First-principles data

HISS + transition-state theory with r2SCAN prefactors predicts that interstitial H in amorphous In-Si oxide (In:Si = 5:1) (155-atom sample no. 2) (remark: a learned potential made the glass; the activation energy is too high, to judge by measurements on In-Ga-Zn oxides) has an activation energy of the defect's diffusivity at charge +1, 100 to 400 °C of 1.47 eV and a common logarithm of the pre-exponential diffusion constant D₀ in cm² s⁻¹, charge state +1, 100 to 400 °C of -1.0. RPBE gives Ru substituting for Cu at the coincidence interface of Al-terminated θ-CuAl2(001) with TiN(001) (one solute atom per 0.72 nm², matched at 1:4 surface cells, rotated by 0°, TiN strained by 0.3% and 0.3%) (remark: the same calculation in r2SCAN missed its lab check; an idealized interface, with no sites tried inside the TiN) a solute-induced change in the work of separation per solute atom in the Rice-Wang model, solute on the TiN side after fracture (negative = embrittling) of 5.40 eV. PBEsol on HSE06 geometries predicts that Si on La's site next to a vacancy of O in hexagonal La2O3 (space group P-3m1) (charge +2, spin 1/2, on the O site with 6 La at a mean 2.73 Å, about Cs symmetry, nucleus: O with 1 Si at 1.65 Å and 3 La at 2.65 to 2.84 Å, 5.35 Å from the atom with the most spin, mean of 2 alike) has an isotropic hyperfine parameter a for ¹⁷O of -7.22 MHz, an A$_{dip}$(¹⁷O) (A∥ = A$_{iso}$ + 2A_dip) of -0.92 MHz, a ¹⁷O NQCC of -2.80 MHz and a spin-up minus spin-down electron count in the atom's Voronoi cell of 0.038 electrons. r2SCAN+rVV10 gives polar orthorhombic (Pca21) Hf0.5Zr0.5O2 with Ba on 6.25% of the cation sites and compensating vacancies on 3.12% of the O sites ((001) film at +2% biaxial strain, one quasi-random Hf15Zr15Ba2O62 cell, lowest unconstrained path found for polarization reversal in 32 formula units) (remark: not checked against measurements) a switching barrier E$_b$ of 36.1 meV per formula unit. RPBE on r2SCAN geometries predicts that Li substituting for Ti in amorphous Ti$_{42}$Si$_8$N$_{50}$ (unweighted average over sites) (remark: not checked against measurements; a learned potential made the glass; some hops differ from the host atom's; only 2 sites gave a value; sites were chosen for an easy hop of the host's atom) has a solute–vacancy binding energy for an adjacent Ti vacancy (positive = attraction) of 0.11 eV and a vacancy-hop activation energy relative to Ti self-diffusion (migration barrier difference minus binding energy) of -0.99 eV. r2SCAN+rVV10 predicts that the reaction N-H* + W(NtBu)2(NMe2)2 → N-W(NtBu)(NHtBu)(NMe2)2* (addition across a double bond) on β-Si3N4(0001) with 6.0 NH2 and 6.0 NH per nm² (1.50 nm² cell) has a zero-point energy correction to the activation barrier from the adsorbed state of -0.15 eV, a zero-point correction to E$_{TS}$ − E(separated reactants) of -0.15 eV, a zero-point correction to the adsorption energy of the unreacted molecule of 0.00 eV and a ZPE correction to the reaction energy, separated reactants to product of -0.01 eV. RPBE on rescaled r2SCAN geometries gives I trapped at a vacancy of O in IrO2 (space group P42/mnm) (I next to 4 Ir and 6 O, including the vacancy's formation, I taken from HI with release of H2, removed O referred to the pure element) (remark: not checked against measurements) an E$_{sol}$ (no ZPE) of 6.99 eV and a ZPE-corrected solution energy (ZPE from r2SCAN) of 7.02 eV. r²SCAN gives oxygen on the arsenic sublattice at the Al-core 30° Shockley partial dislocation in AlAs (aluminium arsenide) (space group F$\bar{4}$3m, no. 216) (Burgers vector 1/6⟨112⟩, line along ⟨110⟩, glide plane (111), core structure: glide set, with its core atoms paired along the line, one defect per 16.1 Å of line) (remark: this method missed its lab check in Si; includes the potential of a charged line, which depends on the cell) a binding energy to the dislocation in charge state +1 (positive = attractive) of 1.11 eV and a binding energy to the dislocation in charge state -1 (positive = attractive) of 1.05 eV. GGA-PBEsol predicts that Ti diffusion along the coincidence interface of Ru(0001) with Ti-terminated TiN(111) (matched at 16:13 surface cells, rotated by 13.9°, TiN strained by 0.3% and 0.3%) (remark: the same calculation in r2SCAN missed its lab check; an idealized interface) has a segregation energy referenced to the solute's lowest-energy site in bulk Ru (negative values favor segregation) of -0.20 eV. HSE06 ΔSCF on r2SCAN+rVV10 geometries predicts that a surface F atom (bonded to Hf; 0.5 Å below the adsorbate-free surface's top heavy atom) beside intact adsorbed AsH3 on fluorinated ($\bar{1}$11) facet of m-HfO$_2$ (θ_F = 18.3 nm⁻²) (surface coverage 0.76 nm⁻²) (remark: its lab check passed, but had no case like this; the surface is metastable, as it has a lower form; a bond of the surface opens) has a F 1s binding energy (referenced to the vacuum level of the adsorbate-free surface, calibrated to one measured line) of 691.17 eV. RPBE//rev-vdW-DF2 predicts that the reaction Ir(acac)(CO)2* + O* → Ir(acac)(CO)* + CO2* on Ir(211) precovered with 7.7 O per nm² (1.82 nm² cell, acac: acetylacetonate) (remark: an adsorbed state may be short-lived; it may split as it lands; the path may rise further; only an estimate, as no saddle converged) has an activation barrier with respect to the separately adsorbed reactants of 0.96 eV. RPBE gives a Si dangling bond (backed by three Si, a model of the Pb1 centre) near the interface of SiO$_2$ on a Si(001) substrate (model #2) (1.1 Å into the Si from interface 2, total charge 0, reaction: Si• + HF → Si-F + H) (remark: one path at one site in one model; the released atom ends up bonded, not free; an end point may not be fully relaxed; the products have a lower arrangement; not checked against measurements) an E$_a$,rev of 1.28 eV and a ΔE = E$_{final}$ − E$_{initial}$ of -0.15 eV. LC-ωPBE-D3(BJ)/SMD//B3LYP-D4 predicts that the aqueous cleavage of the Si-Si bond of Si(OH)3-SiH2PH2 (a cluster model of phosphorus-doped silicon) by water (associative pathway in pure water, 3 extra explicit H2O) (remark: this method missed its lab check; in ωB97M-V/SMD it lies below a neighboring minimum, so is no barrier from that side) has a G$_{rel}$ of the 1st TS (forming Si–O bond, 25 °C, zero at separated reactants) of 56.5 kJ/mol and a ΔG(TS3, 2 H transfers) vs. separated reactants at 25 °C of 75.9 kJ/mol. DFT-LDA predicts that tetragonal Hf$_{0.5}$Zr$_{0.5}$O$_2$ (P42/nmc) whose O sites are 1.56% vacant, uncompensated (epitaxial constraint: polar phase (111), biaxial strain -2%, orientation of lowest energy for this phase, 1 SQS, Hf$_{16}$Zr$_{16}$O$_{63}$) (remark: the same calculation in r2SCAN+rVV10 missed its lab check; the tetragonal cell is distorted, and is tetragonal only on average) has a film energy relative to the polar orthorhombic phase (Pca2_1) film of 24.4 meV per formula unit. r²SCAN gives an O atom (bonded to 1 In and 2 Ga; 2.96 Å from the defect) at interstitial H (charge +1; as a hydroxyl; nearest metals Ga at 2.2 Å, Zn at 2.4 Å, Ga at 2.7 Å, In at 2.8 Å and In at 2.9 Å) in amorphous 1:4:1 indium-gallium-zinc oxide (remark: such values missed their lab check; a learned potential made the glass) a ¹⁷O C_Q of 4.88 MHz and an asymmetry parameter η of the electric field gradient tensor of 0.37. rev-vdW-DF2 predicts that adsorbed CH$_3$ on Rh(211) with preadsorbed CO at 9.4 per nm² (cell cross-section 1.07 nm^2) (remark: the layer rearranges into a higher form than its reference, and a lower one may exist) has a net adsorbate charge (Bader partitioning of the electron density) of -0.04 e, an adsorption-induced work function change of 0.04 eV and a wavenumber of the stiffest harmonic adsorbate mode of 3080 1/cm.